amorphous In-Ga-Zn oxide (In:Ga:Zn = 1:1:2), Zn atom (bonded to 4 O; 2.46 Å from the defect) at interstitial H (charge -1; as a hydroxyl; nearest metals Ga at 2.3 Å, Zn at 2.5 Å, Ga at 2.5 Å, Ga at 2.8 Å and Zn at 3.0 Å) / r2SCAN (remark: not checked against measurements; a learned potential made the glass; metals trap two of the electrons, and in HSE06 such forms are almost never as stable as charge +1; includes a lasting rearrangement of the glass; without the cell's charged background, about 0.2 eV higher per unit of positive charge; with the core hole its sign may differ) / initial-state Zn 1s binding-energy shift (relative to its element's mean in the defect-free film): -0.40 eV / initial-state Zn 1s binding-energy shift (relative to the same atom without the defect): -0.62 eV
amorphous Ga-Zn-O with Ga:Zn = 1:2, Zn atom (bonded to 4 O; 3.07 Å from the defect) at an O vacancy (charge +2; the missing O was bonded to 1 Ga and 2 Zn; nearest metals Zn at 1.7 Å, Ga at 2.6 Å, Zn at 3.1 Å, Zn at 3.2 Å and Ga at 3.3 Å) / r2SCAN (remark: not checked against measurements; a learned potential made the glass; without the cell's charged background, about 0.2 eV higher per unit of positive charge; with the core hole its sign may differ) / initial-state Zn 1s binding-energy shift (relative to its element's mean in the defect-free film): -0.08 eV / initial-state Zn 1s binding-energy shift (relative to the same atom without the defect): 0.04 eV
In-Ga-Zn oxide (amorphous, 1:3:6 metal atomic ratio), Zn atom (bonded to 4 O; 3.93 Å from the defect) at interstitial H (charge -1; as H on metal; nearest metals Zn at 1.6 Å, Zn at 1.7 Å, Zn at 2.8 Å, Zn at 2.8 Å and Ga at 2.9 Å) / r2SCAN (remark: not checked against measurements; a learned potential made the glass; usually not the lowest form at this charge; includes a lasting rearrangement of the glass; without the cell's charged background, about 0.2 eV higher per unit of positive charge; with the core hole its sign may differ) / initial-state Zn 1s binding-energy shift (relative to its element's mean in the defect-free film): -0.16 eV / initial-state Zn 1s binding-energy shift (relative to the same atom without the defect): -0.17 eV
In-Ga-Zn oxide (amorphous, 3:2:1 metal atomic ratio), Zn atom (bonded to 3 O and 1 H; to 4 O without the defect; 1.66 Å from the defect) at an O vacancy holding two H (charge 0; as two H on metals; the missing O was bonded to 2 In, 1 Ga and 1 Zn; nearest metals Zn at 1.7 Å, Ga at 2.0 Å, In at 2.8 Å, In at 2.8 Å and In at 3.2 Å) / r2SCAN (remark: not checked against measurements; a learned potential made the glass; includes a lasting rearrangement of the glass; with the core hole its sign may differ) / initial-state Zn 1s binding-energy shift (relative to its element's mean in the defect-free film): 0.87 eV / initial-state Zn 1s binding-energy shift (relative to the same atom without the defect): 0.73 eV